First-principles data

Task: estimate the DFT-PBEsol result for CsBrF6 (space group R-3m, No. 166) (uniaxially strained by +3% along [0001], zero transverse strain).
Answer: energy difference ΔE with respect to the unstrained lattice 0.755 meV atom⁻¹ and axial stress under uniaxial loading (tensile positive) 0.439 GPa

Task: estimate the DFT-r2SCAN result for CsZnP (space group P-6m2) (-2.4% uniaxial strain along [1-100], other dimensions held).
Answer: energy difference ΔE with respect to the unstrained lattice 5.290 meV atom⁻¹ and axial stress under uniaxial loading (tensile positive) -2.551 GPa